| formula | theory | shortest distance across [Å] | interface dipole [eV] |
|---|---|---|---|
| P63/mmc Mg(10-11)/P212121 BaGeO3(001) interface | r²SCAN+rVV10 | 2.02 | 1.92 |
| P4/mmm MnPt(110)/R-3m RbHoSe2(0001) interface | r²SCAN+rVV10 | 3.74 | 2.71 |
| Fm-3m Cu(100)/C2/c Ba2ZnO3(001) interface | r²SCAN+rVV10 | 1.92 | 2.25 |
| Fd-3m ZrMo2(100)/Cmc21 Ca3Ti2O7(100) interface | r²SCAN+rVV10 | 2.01 | 1.87 |